formula  space group  case  theory  remark  result
Hf2Ti3Mn  #166  -  r²SCAN  -  D_calc 8.861 g cm⁻³; average nearest-neighbor distance ⟨d_NN⟩ 2.611 Å; lattice constant a 5.618 Å; c-axis length 11.43 Å; mean distance between the titanium site and the 6 closest atoms 2.706 Å
V2In2N  #166  -  r²SCAN  doubtful: two programs disagree under PBEsol  lattice constant a 3.158 Å; c-axis length 27.30 Å
alpha-tin  #227  -  PBEsol+D3(BJ)  -  electronic DOS in a window of about ±0.2 eV centered on the Fermi energy 0.055 states/eV per atom
Cu2SbPS8  #5  -  DD-r2SCANH  -  calculated band-gap energy 1.79 eV
Cs2SrPbCl6  #225  -  r2SCAN+D3(BJ)  doubtful: it includes the strain energy of another functional's geometry  formation energy from the elements -2.24 eV per atom
potassium sodium niobate  #160  -  r²SCAN  without LO-TO splitting  highest phonon wavenumber at q = 0 (without LO–TO splitting) 924 cm⁻¹
AuCu2AsTe4  #121  -  GGA-PBEsol  -  formation energy from the elements 0.03 eV per atom
NaLiCu2Br4  #23  -  r²SCAN  doubtful: it relaxed to a cell whose proportions differ from the given one's by over 8%; without LO-TO splitting  highest phonon wavenumber at q = 0 (without LO–TO splitting) 314 cm⁻¹
3R-silver indium oxide  -  ε_[1-100] = +2.4%, uniaxial  HSE  -  lowest optical-branch frequency at the BZ center (negative for an imaginary mode) 82.27 cm⁻¹
BaGa2Si2  #164  constrained to the BaAl2Si2 lattice  SCAN+rVV10  -  electronic DOS in a window of about ±0.2 eV centered on the Fermi energy 0.185 states/eV per atom
CsRbThBaS4  #10  -  HSE  -  mean distance between the barium site and the 6 closest atoms 3.138 Å
Ta2Mo  #129  -  HSE  -  elastic tensor component C33 328.2 GPa; elastic tensor component C44 91.70 GPa; Poisson's ratio ν_H in the Hill approximation 0.321; longitudinal wave velocity of the polycrystalline aggregate 4.858 km s⁻¹; polycrystalline transverse sound velocity 2.493 km s⁻¹; elastic-constant Debye temperature T_D 322.3 K
Li2PtO3  C2/m  +1.5% uniaxial strain along [100]  GGA-PBEsol  -  total energy per atom referenced to zero strain 1.039 meV per atom; uniaxial stress (tension positive) 2.393 GPa
Rh2PdSi2  #127  -  GGA-PBEsol  -  volume 13.2 Å^3/atom
NiZnSi  #131  -  TM  -  electronic DOS in a window of about ±0.2 eV centered on the Fermi energy 0.482 states/eV per atom
Ta4Cr  #166  constrained to the V4Cr lattice  HSE  -  electronic DOS in a window of about ±0.2 eV centered on the Fermi energy 0.578 states/eV per atom
V3Pt5  Amm2  -  r²SCAN  -  D_calc 16.35 g cm⁻³; average nearest-neighbor distance ⟨d_NN⟩ 2.672 Å; lattice constant a 4.418 Å; b-axis length 5.433 Å; c-axis length 9.550 Å; mean distance between the platinum site and the 12 closest atoms 2.730 Å
ordered Mg1.5Zn0.5Ag  #123  -  HSE  -  bulk modulus B 59 GPa
PbGeSi3  #160  -  HISS  -  electronic DOS in a window of about ±0.2 eV centered on the Fermi energy 0.090 states/eV per atom
LaAgO2  #194  -  GGA-PBEsol  -  lowest optical-branch frequency at the BZ center (negative for an imaginary mode) 25.70 cm⁻¹; relative permittivity ε_r (electronic contribution, averaged over directions) 4.945; mean long-wavelength refractive index 2.224; birefringence Δn (n_e − n_o) -0.067
Pb5Ge2S5Se2  #160  -  MACE-MPA-0 (machine-learned potential)  -  lowest optical-branch frequency at the BZ center (negative for an imaginary mode) -68.58 cm⁻¹
HfZrLi2  P4mm  -  WC  -  formation energy from the elements 0.10 eV per atom
CuGeF6  #2  -  GGA-PBEsol  -  volume 12.0 Å^3/atom
Ga2AlB2As5  #8  -  MACE-MPA-0 (machine-learned potential)  -  formation energy from the elements -0.07 eV per atom